compound & symmetry & method & lowest ω$_{opt}$(Γ) (< 0 if imaginary) [cm⁻¹] \\
\hline
ordered Al$_{0.5}$In$_{0.5}$AuSb$_{2}$ & P222, no. 16 & PET-OMat-S (machine-learned potential) & -33.41 \\
SnTiBa$_{2}$O$_{6}$ & Fm$\bar{3}$m, no. 225 & DFT (PBE) & 118.7 \\